Computed values

Formula; Case; Method; Remark; Result
two-atom system of uncharged P and Zr in free space; lowest-energy state found, with respect to the isolated atoms; scalar-relativistic LDA; not checked against measurements; "interatomic potential at 0.5 Å 1156.3 eV; interatomic potential at 0.6 Å 652.3 eV; interatomic potential at 0.7 Å 401.7 eV; interatomic potential at 0.8 Å 261.3 eV; interatomic potential at 0.9 Å 170.6 eV; interatomic potential at 1 Å 110.0 eV"
an isolated pair of neutral Mg and Pd atoms; lowest electronic state found, relative to the separate atoms; scalar-relativistic MP2; not checked against measurements; "interatomic potential at 0.5 Å 1064.0 eV; interatomic potential at 0.7 Å 363.5 eV; interatomic potential at 0.8 Å 228.2 eV; interatomic potential at 0.9 Å 146.2 eV; interatomic potential at 1 Å 93.70 eV; interatomic potential at 1.1 Å 58.99 eV"
free pair of neutral tungsten atoms; lowest-energy state found, with respect to the isolated atoms; scalar-relativistic Hartree-Fock; "not checked against measurements; lacks spin-orbit coupling, which matters here"; "interatomic potential at 1.1 Å 161.9 eV; interatomic potential at 1.2 Å 98.17 eV; interatomic potential at 1.3 Å 59.51 eV; interatomic potential at 1.4 Å 36.03 eV; interatomic potential at 1.5 Å 21.99 eV; interatomic potential at 1.6 Å 13.63 eV"
two-atom system of uncharged Se and W in free space; lowest-energy state found, with respect to the isolated atoms; scalar-relativistic ωB97M-V; not checked against measurements; "interatomic potential at 0.8 Å 507.2 eV; interatomic potential at 0.9 Å 311.6 eV"
an isolated pair of neutral Sr and W atoms; lowest electronic state found, relative to the separate atoms; scalar-relativistic CCSD(T); "not checked against measurements; lacks spin-orbit coupling, which matters here"; "interatomic potential at 1.8 Å 6.857 eV; interatomic potential at 2 Å 3.056 eV; interatomic potential at 2.4 Å 0.400 eV; interatomic potential at 2.6 Å -0.445 eV; interatomic potential at 2.8 Å -0.873 eV"
two-atom system of uncharged Xe and Ta in free space; lowest-energy state found, with respect to the isolated atoms; scalar-relativistic r2SCAN; not checked against measurements; "interatomic potential at 0.9 Å 486.3 eV; interatomic potential at 1 Å 314.5 eV; interatomic potential at 1.1 Å 207.6 eV"
two-atom system of uncharged Ca and Se in free space; lowest-energy state found, with respect to the isolated atoms; scalar-relativistic r2SCAN; not checked against measurements; "interatomic potential at 1.2 Å 51.49 eV; interatomic potential at 1.3 Å 34.59 eV; interatomic potential at 1.4 Å 23.07 eV; interatomic potential at 1.5 Å 15.24 eV; interatomic potential at 1.6 Å 9.420 eV; interatomic potential at 1.8 Å 1.979 eV"
free pair of neutral niobium atoms; lowest-energy state found, with respect to the isolated atoms; scalar-relativistic CCSD(T); not checked against measurements; "interatomic potential at 1.8 Å -3.454 eV; interatomic potential at 2 Å -4.826 eV"